Simulation summary

formula	space group	case	experimental value	functional	remark	result
MnNi6Sb	#187	-	-	hybrid DFT (HSE06)	not the ground state	D(E) averaged from about 0.4 eV below to about 0.4 eV above EF 0.343 states/eV per atom; spin polarisation in the vicinity of the Fermi level -25.46 %; largest local spin magnetic moment μ_spin 4.065 Bohr magnetons
Sc2GaAlN4	I-4	-	-	HISS	-	calculated largest Eg near the Fermi energy 4.574 eV; calculated energy separation between the highest filled and lowest empty states 4.574 eV
orthorhombic CuGeO3	-	ultrathin sheet, 1 layer thick	-	rMS-RPBEl	not the ground state	magnetic moment per atom 0.20 Bohr magnetons per atom
Fe(0001) surface	#166	film 13.5 angstroms in thickness	Fe (Im-3m): work function = 4.63 eV (photoelectric threshold)	DFT-PBEsol	-	electron work function 5.32 eV